{"formula": "MnBa2Te3", "sg": "Pnma", "xc": "SCAN", "ρ [g/cc]": 5.35}
{"formula": "AlFeTb", "sg": "Amm2", "xc": "DFT (r2SCAN)", "formation enthalpy [eV per atom]": -0.28}
{"formula": "AlY2Se", "sg": "Cmcm", "xc": "DFT (r2SCAN)", "net magnetization [μB/atom]": 0.00}
{"formula": "Cd3RuTm4", "sg": "P4/mmm", "xc": "DFT (r2SCAN)", "ρ [g/cc]": 10.03, "E_compound − E_competing phases [meV per atom]": 9, "density of states at the Fermi energy [per eV per atom]": 0.56}
{"formula": "PtGe64", "sg": "R-3m", "case": "Cu at an interstitial site", "xc": "the study of a defect (r2SCAN, against HSE06's band edges)", "mid-gap defect formation energy in the most favourable chemical-potential limit [eV]": 1.37, "formation energy of the interstitial with the Fermi level at midgap, referenced to the pure element [eV]": 1.37}
{"formula": "Hf2Ni3Rh3", "sg": "Pmmm", "case": "(112) surface", "xc": "DFT (r2SCAN)", "H adsorption energy (r2SCAN) [eV]": -0.941}
{"formula": "Sm2Te5", "sg": "Cmcm", "xc": "r2SCAN+rVV10", "formation enthalpy [eV per atom]": -1.29}
{"formula": "RuZr5Sb3", "sg": "P6_3/mcm", "xc": "DFT (r2SCAN)", "ρ [g/cc]": 7.98, "E_compound − E_competing phases [meV per atom]": 82, "cohesive energy [eV per atom]": 5.43, "density of states at the Fermi energy [per eV per atom]": 0.94}
{"formula": "beta-CrAsO4", "xc": "r2SCAN+U", "remark": "the magnetic order is undecided", "largest atom-resolved magnetic moment [μ_B]": 2.41, "saturation magnetization [T]": 0.52, "magnetic energy difference ΔE = E_other − E_FM (lowest-energy other order) [meV per magnetic atom]": 0.0}
{"formula": "Fe7Ge", "sg": "I4/mmm", "xc": "DFT (r2SCAN)", "largest atom-resolved magnetic moment [μ_B]": 2.91, "saturation magnetization [T]": 2.23, "absolute DOS spin polarization at E_F [%]": 32, "magnetic energy difference ΔE = E_other − E_FM (lowest-energy other order) [meV per magnetic atom]": 49}
{"formula": "V3Ca2O8", "sg": "C2/m", "xc": "hybrid DFT (HSE06)", "optical dielectric constant": 4.30, "min. optical phonon freq. (Γ point) [cm^-1]": 146, "highest optical phonon frequency for q → 0 including the nonanalytic term [cm^-1]": 849}
{"formula": "Cd4GeSe6", "sg": "Cc", "xc": "DD-r2SCANH with spin-orbit coupling", "DD-r2SCANH minimum direct gap minus fundamental gap [eV]": 0.00}
{"formula": "TiPb3O6", "sg": "C2/m", "xc": "DFT (r2SCAN)", "formation enthalpy [eV per atom]": -1.76}
{"formula": "AlSc3O6", "sg": "R-3", "xc": "DFT (r2SCAN)", "depth of the hole polaron level [eV]": 1.48, "self-trapping energy E_ST of a hole [eV]": 0.461}
{"formula": "ReW2Ti", "sg": "Immm", "xc": "DFT (r2SCAN)", "V/N [Å3/atom]": 15.5}
{"formula": "AcOCl", "sg": "P4/nmm", "xc": "G0W0@r2SCAN (with r2SCAN's spin-orbit coupling added)", "calculated min. direct gap (G0W0, incl. SOC) [eV]": 6.45, "calculated G₀W₀+SOC gap difference E_g(direct) − E_g(fundamental) [eV]": 0.06}
{"formula": "TbGaI", "sg": "P-3m1", "xc": "optB86b-vdW", "interlayer slip barrier per unit area [meV/Å^2]": 1.30, "interlayer slip barrier (harder-to-shear interface if there are two) [meV/Å^2]": 1.30}
{"formula": "Cd3Te2Se", "sg": "Cc", "xc": "HSE06+D3", "calculated minimum direct energy gap [eV]": 1.55, "calculated SOC-corrected band gap [eV]": 1.31, "ρ [g/cc]": 5.91, "E_compound − E_competing phases [meV per atom]": 7}
{"formula": "Ga2BeS4", "sg": "I-42m", "xc": "DFT (r2SCAN)", "V/N [Å3/atom]": 19.3}
{"formula": "La11LuY12O48", "sg": "Cm", "case": "(0 0 1) surface plane", "xc": "DFT (r2SCAN)", "surface energy [J m-2]": 0.91}
{"formula": "In4Sb3As", "sg": "P-43m", "case": "As vacancy", "xc": "a hydrogen-like model (on r2SCAN+rVV10's band mass)", "remark": "a hydrogen-like estimate", "depth of the defect donor level from the conduction band edge (HSE06 hybrid functional) [eV]": 0.00}
{"formula": "cubic BaZrO3", "sg": "Pm-3m", "xc": "the study of doping limits (r2SCAN, against HSE06's band edges)", "lowest Fermi level attainable by p-type doping, referenced to the VBM [eV]": 0.88, "n-type Fermi-level limit below E_C [eV]": -0.67}
{"formula": "Ni4CaB", "sg": "P6/mmm", "case": "(11-22) surface plane, without spin polarization", "xc": "DFT (PBEsol)", "WF [eV]": 3.86}
{"formula": "AuErSrTe3", "sg": "Cmcm", "xc": "r2SCAN+rVV10", "formation enthalpy [eV per atom]": -1.36}